DFT results

| compound | symmetry | functional | calculated band gap [eV] |
|---|---|---|---|
| monoclinic UNaBr$_{5}$ | C2/c, #15 | HSE06 | 3.20 |
| RbTa3O6(TeO3)2 | Pbcm | HSE06 | 4.36 |
| Dion–Jacobson Ta$_{2}$LaCsO$_{7}$ | - | HSE06 | 3.83 |
| orthorhombic U$_{2}$NiLiS$_{5}$ | Cmc2$_{1}$, #36 | HSE06 | 0.53 |